Relaxed structures from a DFT study of SiH3CH3 adsorbed on Ni-terminated δ-Ni2Si(100) (axes b < a < c) precovered with 13.4 Si per nm²

They can include metastable forms and reference structures, such as a clean host or a free molecule. Learned potentials proposed many of the starting structures, and made any amorphous part.

A slab (CH6Ni48Si39), relaxed in rev-vdW-DF2 with the first 32 atoms held:
94
Lattice="10.2355 0 0 -0.551 10.2207 0 0 0 27.5" pbc="T T F"
Ni 0.311 1.679 6
Ni 7.85 4.234 6
Ni 5.154 6.789 6
Ni 2.457 9.344 6
Ni 4.737 0.949 6.646
Ni 2.041 3.504 6.646
Ni 9.58 6.059 6.646
Ni 6.883 8.614 6.646
Si 9.008 0.055 6.872
Si 6.311 2.61 6.872
Si 3.615 5.165 6.872
Si 0.918 7.72 6.872
Si 2.542 1.332 7.232
Si -0.155 3.887 7.232
Si 7.384 6.443 7.232
Si 4.687 8.998 7.232
Ni 8.507 2.226 7.459
Ni 5.81 4.782 7.459
Ni 3.114 7.337 7.459
Ni 0.417 9.892 7.459
Ni 6.777 0.401 8.104
Ni 4.081 2.956 8.104
Ni 1.384 5.511 8.104
Ni 8.923 8.067 8.104
Ni 0.762 2.154 8.508
Ni 8.3 4.709 8.508
Ni 5.604 7.264 8.508
Ni 2.907 9.819 8.508
Ni 9.268 0.329 9.154
Ni 6.571 2.884 9.154
Ni 3.874 5.439 9.154
Ni 1.178 7.994 9.154
Si 5 1.223 9.297
Si 2.301 3.781 9.297
Si 9.842 6.334 9.299
Si 7.143 8.892 9.299
Si 8.766 2.497 9.738
Si 6.077 5.063 9.686
Si 3.37 7.61 9.738
Si 0.684 10.174 9.684
Ni 2.809 1.614 9.909
Ni 0.101 4.157 9.92
Ni 7.652 6.726 9.905
Ni 4.943 9.267 9.92
Ni 7.236 0.882 10.603
Ni 1.84 5.996 10.603
Ni 4.576 3.48 10.657
Ni 9.422 8.594 10.662
Ni 0.28 1.57 11.099
Ni 7.752 4.196 11.086
Ni 5.12 6.689 11.086
Ni 2.35 9.307 11.099
Ni 4.697 0.935 11.563
Ni 2.03 3.463 11.564
Ni 9.536 6.045 11.566
Ni 6.871 8.57 11.565
Si 6.242 2.552 12.004
Si 3.561 5.094 12.004
Si 0.847 7.663 12.012
Si 8.403 10.2 12.013
Si 2.477 1.263 12.136
Si 7.313 6.368 12.125
Si -0.184 3.857 12.171
Si 4.658 8.967 12.171
Ni 8.501 2.227 12.457
Ni 3.114 7.332 12.459
Ni 5.783 4.753 12.734
Ni 0.393 9.865 12.769
Ni 6.732 0.346 13.048
Ni 1.332 5.464 13.048
Ni 3.938 2.804 13.225
Ni 8.77 7.906 13.224
Si 0.097 1.532 13.909
Si 7.692 4.004 13.933
Si 4.933 6.619 13.934
Si 2.32 9.123 13.917
Si 4.579 0.718 14.06
Si 1.82 3.334 14.056
Si 9.409 5.82 14.061
Si 6.653 8.432 14.062
Si 8.026 1.705 14.698
Si 2.622 6.831 14.702
Si 5.134 4.066 14.852
Si -0.295 9.148 14.857
Si 6.466 0.071 15.472
Si 1.072 5.186 15.468
H 2.325 1.046 15.987
H 0.152 2.642 17.426
Si 2.249 1.304 17.464
H 10.041 0.918 17.718
H 3.197 2.421 17.764
C 0.493 1.741 17.958
H 2.721 0.065 18.153
H 0.431 1.94 19.038

A slab (CH6Ni48Si39), relaxed in rev-vdW-DF2 with the first 32 atoms held:
94
Lattice="10.2355 0 0 -0.551 10.2207 0 0 0 27.5" pbc="T T F"
Ni 0.311 1.679 6
Ni 7.85 4.234 6
Ni 5.154 6.789 6
Ni 2.457 9.344 6
Ni 4.737 0.949 6.646
Ni 2.041 3.504 6.646
Ni 9.58 6.059 6.646
Ni 6.883 8.614 6.646
Si 9.008 0.055 6.872
Si 6.311 2.61 6.872
Si 3.615 5.165 6.872
Si 0.918 7.72 6.872
Si 2.542 1.332 7.232
Si -0.155 3.887 7.232
Si 7.384 6.443 7.232
Si 4.687 8.998 7.232
Ni 8.507 2.226 7.459
Ni 5.81 4.782 7.459
Ni 3.114 7.337 7.459
Ni 0.417 9.892 7.459
Ni 6.777 0.401 8.104
Ni 4.081 2.956 8.104
Ni 1.384 5.511 8.104
Ni 8.923 8.067 8.104
Ni 0.762 2.154 8.508
Ni 8.3 4.709 8.508
Ni 5.604 7.264 8.508
Ni 2.907 9.819 8.508
Ni 9.268 0.329 9.154
Ni 6.571 2.884 9.154
Ni 3.874 5.439 9.154
Ni 1.178 7.994 9.154
Si 5 1.223 9.297
Si 2.301 3.781 9.297
Si 9.843 6.334 9.299
Si 7.143 8.892 9.299
Si 8.767 2.496 9.737
Si 6.077 5.063 9.687
Si 3.369 7.611 9.738
Si 0.684 10.174 9.684
Ni 2.808 1.613 9.91
Ni 0.101 4.157 9.92
Ni 7.653 6.726 9.904
Ni 4.943 9.268 9.921
Ni 7.237 0.882 10.604
Ni 1.839 5.997 10.603
Ni 4.576 3.478 10.656
Ni 9.423 8.594 10.663
Ni 0.279 1.57 11.1
Ni 7.755 4.195 11.084
Ni 5.12 6.692 11.084
Ni 2.349 9.306 11.1
Ni 4.697 0.936 11.565
Ni 2.03 3.463 11.564
Ni 9.537 6.045 11.566
Ni 6.872 8.57 11.566
Si 6.244 2.552 12.001
Si 3.561 5.094 12.001
Si 0.846 7.663 12.016
Si 8.404 10.201 12.015
Si 2.477 1.264 12.137
Si 7.315 6.369 12.124
Si -0.183 3.856 12.171
Si 4.658 8.967 12.171
Ni 8.501 2.228 12.46
Ni 3.115 7.33 12.459
Ni 5.784 4.754 12.722
Ni 0.392 9.867 12.772
Ni 6.733 0.346 13.049
Ni 1.332 5.463 13.049
Ni 3.938 2.807 13.229
Ni 8.771 7.905 13.224
Si 0.098 1.532 13.914
Si 7.689 4.003 13.938
Si 4.932 6.616 13.937
Si 2.322 9.123 13.913
Si 4.58 0.718 14.058
Si 1.819 3.333 14.059
Si 9.408 5.818 14.063
Si 6.653 8.428 14.062
Si 8.029 1.704 14.702
Si 2.618 6.831 14.701
Si 5.144 4.082 14.843
Si -0.29 9.14 14.86
Si 6.468 0.067 15.471
Si 1.069 5.184 15.471
H 2.22 1.144 15.982
Si 2.446 0.923 17.45
H 4.591 2.175 17.608
H 2.457 9.768 17.611
H 3.205 3.237 17.948
H 1.113 0.987 18.122
C 3.615 2.23 18.113
H 3.78 2.099 19.192

A slab (CH6Ni48Si39), relaxed in rev-vdW-DF2 with the first 32 atoms held:
94
Lattice="10.2355 0 0 -0.551 10.2207 0 0 0 27.5" pbc="T T F"
Ni 0.311 1.679 6
Ni 7.85 4.234 6
Ni 5.154 6.789 6
Ni 2.457 9.344 6
Ni 4.737 0.949 6.646
Ni 2.041 3.504 6.646
Ni 9.58 6.059 6.646
Ni 6.883 8.614 6.646
Si 9.008 0.055 6.872
Si 6.311 2.61 6.872
Si 3.615 5.165 6.872
Si 0.918 7.72 6.872
Si 2.542 1.332 7.232
Si -0.155 3.887 7.232
Si 7.384 6.443 7.232
Si 4.687 8.998 7.232
Ni 8.507 2.226 7.459
Ni 5.81 4.782 7.459
Ni 3.114 7.337 7.459
Ni 0.417 9.892 7.459
Ni 6.777 0.401 8.104
Ni 4.081 2.956 8.104
Ni 1.384 5.511 8.104
Ni 8.923 8.067 8.104
Ni 0.762 2.154 8.508
Ni 8.3 4.709 8.508
Ni 5.604 7.264 8.508
Ni 2.907 9.819 8.508
Ni 9.268 0.329 9.154
Ni 6.571 2.884 9.154
Ni 3.874 5.439 9.154
Ni 1.178 7.994 9.154
Si 5 1.224 9.299
Si 2.301 3.781 9.299
Si 9.842 6.334 9.296
Si 7.143 8.891 9.297
Si 8.763 2.5 9.738
Si 6.078 5.064 9.684
Si 3.373 7.607 9.738
Si 0.684 10.174 9.686
Ni 2.81 1.615 9.905
Ni 0.1 4.157 9.92
Ni 7.651 6.724 9.91
Ni 4.943 9.267 9.921
Ni 7.233 0.886 10.603
Ni 1.843 5.992 10.603
Ni 4.58 3.483 10.662
Ni 9.419 8.59 10.657
Ni 0.278 1.579 11.086
Ni 7.744 4.196 11.099
Ni 5.122 6.68 11.099
Ni 2.359 9.306 11.086
Ni 4.694 0.935 11.566
Ni 2.029 3.459 11.566
Ni 9.54 6.046 11.563
Ni 6.872 8.573 11.564
Si 6.24 2.553 12.013
Si 3.562 5.09 12.014
Si 0.849 7.663 12.004
Si 8.403 10.204 12.004
Si 2.471 1.258 12.126
Si 7.32 6.373 12.136
Si -0.184 3.857 12.171
Si 4.659 8.967 12.171
Ni 8.507 2.222 12.459
Ni 3.108 7.337 12.457
Ni 0.39 9.863 12.734
Ni 5.787 4.755 12.769
Ni 6.725 0.354 13.048
Ni 1.339 5.457 13.048
Ni 3.928 2.796 13.224
Ni 8.781 7.915 13.225
Si 0.091 1.509 13.934
Si 7.714 4.013 13.916
Si 4.939 6.642 13.91
Si 2.299 9.114 13.933
Si 4.567 0.71 14.062
Si 1.811 3.322 14.062
Si 9.421 5.828 14.059
Si 6.663 8.445 14.056
Si 8.016 1.721 14.702
Si 2.633 6.816 14.699
Si 5.099 4.037 14.857
Si -0.259 9.176 14.852
Si 6.466 0.076 15.469
Si 1.073 5.181 15.472
H 7.185 6.15 15.987
H 5.015 7.73 17.448
Si 7.126 6.412 17.464
H 4.689 6.003 17.744
H 8.066 7.539 17.749
C 5.371 6.833 17.977
H 7.618 5.181 18.151
H 5.317 7.032 19.057

A slab (CH6Ni48Si39), relaxed in rev-vdW-DF2 with the first 32 atoms held:
94
Lattice="10.2355 0 0 -0.551 10.2207 0 0 0 27.5" pbc="T T F"
Ni 0.311 1.679 6
Ni 7.85 4.234 6
Ni 5.154 6.789 6
Ni 2.457 9.344 6
Ni 4.737 0.949 6.646
Ni 2.041 3.504 6.646
Ni 9.58 6.059 6.646
Ni 6.883 8.614 6.646
Si 9.008 0.055 6.872
Si 6.311 2.61 6.872
Si 3.615 5.165 6.872
Si 0.918 7.72 6.872
Si 2.542 1.332 7.232
Si -0.155 3.887 7.232
Si 7.384 6.443 7.232
Si 4.687 8.998 7.232
Ni 8.507 2.226 7.459
Ni 5.81 4.782 7.459
Ni 3.114 7.337 7.459
Ni 0.417 9.892 7.459
Ni 6.777 0.401 8.104
Ni 4.081 2.956 8.104
Ni 1.384 5.511 8.104
Ni 8.923 8.067 8.104
Ni 0.762 2.154 8.508
Ni 8.3 4.709 8.508
Ni 5.604 7.264 8.508
Ni 2.907 9.819 8.508
Ni 9.268 0.329 9.154
Ni 6.571 2.884 9.154
Ni 3.874 5.439 9.154
Ni 1.178 7.994 9.154
Si 5 1.224 9.299
Si 2.301 3.781 9.299
Si 9.842 6.334 9.296
Si 7.143 8.891 9.297
Si 8.763 2.5 9.738
Si 6.078 5.064 9.684
Si 3.373 7.607 9.738
Si 0.684 10.174 9.686
Ni 2.81 1.615 9.905
Ni 0.1 4.157 9.92
Ni 7.651 6.724 9.909
Ni 4.943 9.267 9.92
Ni 7.233 0.885 10.603
Ni 1.843 5.992 10.603
Ni 4.58 3.483 10.662
Ni 9.419 8.59 10.657
Ni 0.277 1.579 11.087
Ni 7.744 4.196 11.099
Ni 5.122 6.68 11.099
Ni 2.359 9.305 11.086
Ni 4.694 0.935 11.566
Ni 2.029 3.459 11.566
Ni 9.54 6.046 11.563
Ni 6.872 8.573 11.564
Si 6.24 2.552 12.013
Si 3.561 5.09 12.013
Si 0.849 7.662 12.004
Si 8.403 10.204 12.004
Si 2.471 1.257 12.125
Si 7.319 6.373 12.136
Si -0.184 3.856 12.171
Si 4.659 8.967 12.171
Ni 8.507 2.221 12.459
Ni 3.108 7.337 12.457
Ni 0.39 9.863 12.734
Ni 5.787 4.755 12.769
Ni 6.725 0.353 13.048
Ni 1.339 5.457 13.048
Ni 3.928 2.795 13.224
Ni 8.781 7.915 13.225
Si 0.091 1.508 13.934
Si 7.714 4.012 13.916
Si 4.939 6.641 13.91
Si 2.299 9.114 13.933
Si 4.567 0.709 14.062
Si 1.811 3.322 14.062
Si 9.421 5.828 14.059
Si 6.662 8.444 14.057
Si 8.015 1.72 14.702
Si 2.633 6.815 14.699
Si 5.1 4.036 14.857
Si -0.259 9.176 14.852
Si 6.466 0.075 15.469
Si 1.073 5.181 15.472
H 7.18 6.154 15.979
Si 7.115 6.375 17.463
H 5.023 7.721 17.462
H 4.672 5.993 17.726
H 8.07 7.479 17.785
C 5.365 6.81 17.977
H 7.585 5.118 18.118
H 5.309 6.991 19.06

A slab (CH6Ni48Si39), relaxed in rev-vdW-DF2 with the first 32 atoms held:
94
Lattice="10.2355 0 0 -0.551 10.2207 0 0 0 27.5" pbc="T T F"
Ni 0.311 1.679 6
Ni 7.85 4.234 6
Ni 5.154 6.789 6
Ni 2.457 9.344 6
Ni 4.737 0.949 6.646
Ni 2.041 3.504 6.646
Ni 9.58 6.059 6.646
Ni 6.883 8.614 6.646
Si 9.008 0.055 6.872
Si 6.311 2.61 6.872
Si 3.615 5.165 6.872
Si 0.918 7.72 6.872
Si 2.542 1.332 7.232
Si -0.155 3.887 7.232
Si 7.384 6.443 7.232
Si 4.687 8.998 7.232
Ni 8.507 2.226 7.459
Ni 5.81 4.782 7.459
Ni 3.114 7.337 7.459
Ni 0.417 9.892 7.459
Ni 6.777 0.401 8.104
Ni 4.081 2.956 8.104
Ni 1.384 5.511 8.104
Ni 8.923 8.067 8.104
Ni 0.762 2.154 8.508
Ni 8.3 4.709 8.508
Ni 5.604 7.264 8.508
Ni 2.907 9.819 8.508
Ni 9.268 0.329 9.154
Ni 6.571 2.884 9.154
Ni 3.874 5.439 9.154
Ni 1.178 7.994 9.154
Si 5 1.223 9.297
Si 2.301 3.781 9.297
Si 9.843 6.334 9.299
Si 7.143 8.892 9.299
Si 8.767 2.496 9.738
Si 6.077 5.063 9.687
Si 3.369 7.611 9.737
Si 0.684 10.174 9.684
Ni 2.808 1.613 9.91
Ni 0.101 4.157 9.921
Ni 7.653 6.726 9.904
Ni 4.943 9.268 9.92
Ni 7.238 0.882 10.604
Ni 1.839 5.997 10.604
Ni 4.575 3.478 10.656
Ni 9.423 8.594 10.663
Ni 0.279 1.569 11.101
Ni 7.756 4.195 11.083
Ni 5.12 6.693 11.082
Ni 2.349 9.306 11.1
Ni 4.697 0.936 11.564
Ni 2.03 3.463 11.565
Ni 9.536 6.045 11.566
Ni 6.871 8.57 11.566
Si 6.243 2.553 12.001
Si 3.561 5.094 12
Si 0.847 7.663 12.016
Si 8.403 10.201 12.017
Si 2.477 1.264 12.137
Si 7.314 6.369 12.123
Si -0.184 3.856 12.171
Si 4.658 8.967 12.171
Ni 8.5 2.228 12.46
Ni 3.116 7.33 12.46
Ni 5.784 4.754 12.72
Ni 0.393 9.866 12.772
Ni 6.732 0.346 13.049
Ni 1.331 5.464 13.049
Ni 3.939 2.806 13.229
Ni 8.77 7.905 13.225
Si 0.098 1.532 13.912
Si 7.687 4.003 13.939
Si 4.931 6.614 13.94
Si 2.322 9.124 13.912
Si 4.579 0.718 14.059
Si 1.819 3.335 14.058
Si 9.406 5.818 14.062
Si 6.651 8.429 14.062
Si 8.03 1.702 14.702
Si 2.616 6.833 14.702
Si 5.149 4.081 14.843
Si -0.296 9.145 14.86
Si 6.467 0.068 15.471
Si 1.067 5.185 15.471
H 2.357 1.019 15.966
Si 2.193 1.168 17.451
H 3.306 3.385 17.639
H 0.792 1.626 17.699
H 4.473 2.064 17.88
C 3.449 2.398 18.103
H 1.83 10.037 18.058
H 3.354 2.515 19.192
